First-principles data

When an inhibitor layer of imidazole (bound by imidazole → imidazole*) on amorphous SiO2 with 4.1 OH per 100 Å² of surface (supercell area of 1.45 nm²) is calculated with optB88-vdW//r²SCAN+rVV10 (remark: r2SCAN+rVV10 missed its lab check on layers' densities and losses; one patch of a glass that a learned potential made; the slab has a lower form; this layer may not form), the differential reaction energy per molecule between coverages of 4.1 and 4.8 nm⁻² is -0.90 eV and the differential reaction energy per molecule between coverages of 4.8 and 5.5 nm⁻² is -0.05 eV.
When a substitutional Ce impurity at the Li site (CeLi) in trigonal lithium niobate is calculated with r2SCAN (remark: this charge state isn't settled), the Bader charge of the Ce atom in charge state +3 is 2.40 e, the Bader charge of the Ce atom in charge state +2 is 2.18 e, the Bader charge of the Ce atom in charge state +1 is 2.20 e and the Bader charge of the Ce atom in charge state -2 is 2.11 e.
We ran LAK on r²SCAN geometries on 4H-SiC (P63mc) at a substitutional Bi doping level of 7.6×10²⁰/cm³ (1.56% of Si lattice sites) (neutral dopants periodically arranged on quasi-cubic sites (4 C neighbors, symmetry 3m), undoped lattice constants from r2SCAN, SOC omitted) (remark: not checked against measurements) and found that its calculated EC − EV of the undoped host is 3.008 eV.
We ran r2SCAN on an O atom (bonded to 1 In, 1 Ga and 1 Zn; 3.32 Å from the defect) at interstitial H (charge +1; as a hydroxyl; nearest metals Ga at 2.2 Å, Zn at 2.3 Å, Zn at 2.4 Å, In at 3.1 Å and Ga at 3.1 Å) in low-density a-InGaZnO4 (ρ = 4.75 g/cm³) (remark: such values missed their lab check; a learned potential made the glass; includes a lasting rearrangement of the glass) and found that its ¹⁷O QCC (C_Q) is 5.15 MHz and its electric-field-gradient (EFG) asymmetry η is 0.30.
When the gas-phase reaction Nb(NtBu)(OH)3 → Nb(NtBu)(OH)2 + OH is calculated with a collision-limit estimate on ωB97M(2)//PBE0-D3(BJ) (remark: not checked against measurements), the upper limit of log10 k∞ (k∞ in s⁻¹) at 200 °C is -35.0, the upper limit of log10 k∞ (k∞ in s⁻¹) at 300 °C is -25.6 and the upper limit of log10 k∞ (k∞ in s⁻¹) at 400 °C is -19.0.
We ran r2SCAN on Cl on O's site in amorphous In-Ga-Zn oxide (In:Ga:Zn = 2:2:1) (at an O site originally bonded to In at 2.12 Å, Zn at 2.13 Å, In at 2.19 Å, In at 2.25 Å, Fermi level at the conduction band minimum, against ½Cl2 and ½O2) (remark: a learned potential made the glass; not checked against measurements; one site in one model; includes a lasting rearrangement of the glass) and found that its formation energy of the defect in the -1 charge state is 3.60 eV.
When an isolated slab with 5 metal-atom layers built from bulk P42/nmc ZrO2 in the (100) orientation (indexed with a = 3.6 Å, b = 3.6 Å, c = 5.2 Å, no adsorbates) is calculated with r²SCAN+rVV10 (remark: not checked against measurements), the in-plane surface stress τ in the direction of the 5.20 Å cell vector (positive in tension) is -0.22 N/m, the surface stress component perpendicular to the 5.20 Å axis (positive in tension) is 6.49 N/m and the absolute off-diagonal component of the surface stress tensor, with one axis along the 5.20 Å cell edge is 0.03 N/m.
When a Hf atom (in C3H8HfN; bonded to N, and to 3 O of the surface) of the adsorbed product of the step O-H* + (O)2Hf(NEtMe)2* → (O)3Hf(NEtMe)* + HNEtMe (earlier: Hf(NEtMe)4 binds at O-H and loses NEtMe as HNEtMe, then the grafted group loses NEtMe as HNEtMe to another O-H) on hydroxylated monoclinic HfO2(-111) surface (2.3 terminal OH/nm², 2.3 bridging OH/nm²) (coverage 0.76 × 10¹⁴ cm⁻²) is calculated with PBEsol ΔSCF on r²SCAN+rVV10 geometries (remark: its lab check passed, but had no case like this; its calibration, in a metal, may not carry over; the product may have lower forms; less sure for a transition metal in a compound), the Hf 4f7/2 core-level binding energy (CLBE, from the surface's pre-adsorption vacuum level, aligned to one measured peak) is 20.55 eV.
When an inhibitor layer of trimethoxy(propyl)silane (bound by Si(nPr)(OMe)3 → SiC5H13O2* + CH3O*) on clean (001) surface of C54-type TiSi2 (1.57 nm² slab cell, inhibitor loading 0.6 molecules/nm²) is calculated with r²SCAN+rVV10 (remark: sensitive to the site; the slab has a lower form), the work function is 2.89 eV.
When gaseous Si(iBu)Cl2 (name: dichloro(isobutyl)silicon) is calculated with B2GP-PLYP-D3(BJ)//ωB97X-D3(BJ), the AEA is 2.14 eV.
We ran rev-vdW-DF2 on the reaction H2O* + Cl* → HCl* + OH* on Al/Ir-terminated IrAl(110) (remark: this method missed its lab check; no saddle, and the path may rise further) and found that its energy of the highest point on the proposed path relative to the reactants adsorbed separately is 0.87 eV.
When ZrCp(NMe2)3 adsorbed on 4H-SiC(0001), with one H on each top Si atom (coverage 1.02 per nm², intact) is calculated with r²SCAN+rVV10 (remark: not checked against measurements), the adsorbate binding energy Eb (more negative = stronger binding) is -0.61 eV.
When a surface Si atom (bonded to 3 Si, and to Cl of the adsorbate; 0.3 Å below the adsorbate-free surface's top heavy atom; one of 2 alike) beside reacted ZrCl4 (split into Cl2Zr (on Si) and 2 × Cl (on Si)) on clean Si(100)-p(2×2) with buckled dimers (coverage 0.85 × 10¹⁴ cm⁻²) is calculated with PBEsol ΔSCF on r²SCAN+rVV10 geometries (remark: its lab check passed, but had no case like this; other products may be lower), the Si 2p3/2 core-level binding energy (CLBE, from the surface's pre-adsorption vacuum level, aligned to one measured peak) is 105.10 eV and the binding energy offset of the silicon 2p3/2 photoemission peak from the substrate's own peak is 0.76 eV.
We ran harmonic transition-state theory on optB88-vdW//rev-vdW-DF2 on the reaction Ru(cymene)(chd)* → Ru(cymene)* + chd* on Ru(10-15) (chd: 1,3-cyclohexadiene, cymene: p-cymene) (remark: the same calculation in rev-vdW-DF2 missed its lab check on barriers) and found that its log10(k1/s⁻¹), forward step, T = 200 °C is 9.1, its log10(k1/s⁻¹), forward step, T = 300 °C is 9.9, its log10(k1/s⁻¹), forward step, T = 400 °C is 10.5, its log10 kb (s⁻¹ per site, unit coverages) at 300 °C is 3.0 and its log10 of the reactive uptake coefficient per gas-surface collision at T = 300 °C is 0.0.
When Pt-substitutional Ag in freestanding ML 1T-PtS2 is calculated with r²SCAN+rVV10 (remark: a lower bound, as the guest's own compounds aren't counted; not checked against measurements), the E^f(q = 0) at the Pt-rich limit, Ag chemical potential set by bulk fcc Ag is 2.80 eV and the E^f(q = 0) at the S-rich limit, Ag chemical potential set by bulk fcc Ag is 1.70 eV.
We ran CCSD(T)//ωB97X-D3(BJ) on dissociative electron attachment to gas-phase PF3 yielding PF2⁻ + F (remark: not checked against measurements) and found that its thermochemical onset at 0 K is 4.91 eV.
We ran ωB97M-V//ωB97X-D3(BJ) on gaseous Sb(NMe2) (name: (dimethylamido)antimony) (remark: the singlet is spin-contaminated, so the true gap may differ much; a ground state's spin is unsure) and found that its ΔE_elec(singlet − triplet) is 0.07 eV.
We ran binary-encounter-Bethe (BEB) theory on Hartree-Fock orbitals with an ωB97M-V threshold on gaseous Si2Me6 (name: hexamethyldisilane) (remark: not checked against measurements) and found that its total electron impact ionisation cross-section at 10 eV is 0.313 Å², its total electron impact ionisation cross-section at 12 eV is 0.927 Å², its total electron impact ionisation cross-section at 15 eV is 2.89 Å², its total electron impact ionisation cross-section at 20 eV is 8.76 Å², its total electron impact ionisation cross-section at 30 eV is 16.9 Å² and its total electron impact ionisation cross-section at 50 eV is 23.2 Å².
We ran PBEsol on r²SCAN+rVV10 geometries on Sc substituting for Hf at the 180° domain wall on (100) in ferroelectric orthorhombic (Pca2_1) HfO2 (same tetragonal distortion in both domains, no polar-layer offset, q = -1, defect at nonpolar parent coordinates (0, 0, 0), 51 Å² of DW per defect, DW motion without O leaving its cation tetrahedron) (remark: not checked against measurements; the fixed cell favours places midway through a step; depends on the cell's width; uncorrected for its images' field, which can attract the wall) and found that its migration barrier for the domain-wall step through the defect, easier direction is 0.321 eV, its ΔE‡ of the domain-wall step through the defect, harder direction is 0.324 eV, its overall energy barrier for the domain wall to pass the defect, easier direction is 0.341 eV and its maximum cumulative energy rise as the domain wall passes the defect, harder direction is 0.342 eV.
When electron ionization of gaseous TiH3(SH) with neutral loss of TiH3 to leave SH⁺ and 2 free electrons is calculated with CCSD(T)//ωB97X-D3(BJ) (remark: not checked against measurements), the thermochemical onset at 0 K is 13.71 eV.
We ran r²SCAN on HSE06 geometries on the vacancy-vacancy pair (VO–VO) in α-quartz germanium dioxide (charge -1, spin 1/2, about C2 symmetry, nucleus: O with 2 Ge at 1.73 to 1.75 Å, 3.57 Å from the atom with the most spin, mean of 2 alike) and found that its quadrupolar coupling constant χ of oxygen-17 is -7.38 MHz and its Voronoi atomic spin population ρ is 0.005 electrons.
When the aqueous [Cd(CH2N5)(H2O)5]⁺ ion (distorted octahedral, singlet, ligand bound by 1 ring N; ligand, in any protonation state: 5-aminotetrazolate) is calculated with ωB97M-V/SMD//B3LYP-D4 with no outer waters, the E_HOMO is -9.126 eV, the LUMO eigenvalue (state may have diffuse character) is 0.364 eV, the ΔG_solv (implicit solvent) is -447.4 kJ mol⁻¹ and the μ about the COM is 23.91 D.
When initially bare InP(110), after adsorbing 10.9 Cl per nm² (1.47 nm² cell) is calculated with r²SCAN+rVV10 (remark: a rebuilt layer, which a real surface needn't reach; this method missed its lab check on level shifts), the vacuum potential energy step change from the unmodified surface, relative to the deep-slab potential is 0.54 eV.
We ran ωB97X-D3(BJ) on the transition state of the gas-phase oxidative addition Rh(Me-amd)(CO)2 + HCl → RhH(Me-amd)Cl(CO)2 (singlet path; Me-amd: N,N'-dimethylacetamidinate) and found that its imaginary frequency ν‡ (absolute value) is 677 cm-1 and its Σq_Hirshfeld (atoms of reactant 1) is 0.27 e.